| Formula | Space group | Method | Result |
|---|---|---|---|
| Fe2CrSe4 | Cm | HSE06 hybrid DFT | calculated smallest direct gap 0.90 eV |
| Mg30MnFeO32 | #123 | r2SCAN+U shifted to the HSE06 gap | direct-transition absorption onset at α = 1 × 10⁴ cm⁻¹ 4.81 eV; calculated E_onset − E_g 1.04 eV; direct-transition absorption onset at α = 10 × 10⁴ cm⁻¹ 6.34 eV; direct-transition absorption coefficient α(589 nm) 0.00 per μm; ideal solar conversion efficiency of a 0.5 micron thick PV cell without phonon-assisted absorption 0.0 % |
| Ba3Sb2(PO4)4 | #15 | HSE06 hybrid DFT | calculated smallest direct gap 5.52 eV; calculated electronic band gap E_g with SOC included 5.41 eV; calculated min. direct gap (incl. SOC) 5.47 eV |
| Hf2PdSb | #11 | r2SCAN meta-GGA | mean Bader effective charge Q_B of Hf 1.55 e; mean Bader effective charge Q_B of Pd -1.82 e; mean Bader effective charge Q_B of Sb -1.29 e |
| weberite-type Gd3NbO7 | #20 | r2SCAN meta-GGA | electron effective mass along [001] 0.79 m_e; effective electron mass in the b direction 2.3 m_e; effective mass of electrons along the crystallographic a axis 4.0 m_e |
| Rb3YAc2S6 | #12 | r2SCAN+rVV10 | Y–S nearest-neighbor distance 2.80 angstrom; Ac–S nearest-neighbor distance 2.99 angstrom; Rb–S nearest-neighbor distance 3.32 angstrom |
| Li4MnRhO6 | #5 | r2SCAN+U | ⟨V_Bader⟩(Li) 2.9 Å^3; ⟨V_Bader⟩(Mn) 6.6 Å^3; ⟨V_Bader⟩(Rh) 10.7 Å^3; ⟨V_Bader⟩(O) 12.4 Å^3 |
| Ra2PoF2 | #139 | r2SCAN+rVV10 | ⟨V_Bader⟩(Ra) 30.2 Å^3; ⟨V_Bader⟩(Po) 55.4 Å^3; ⟨V_Bader⟩(F) 16.0 Å^3 |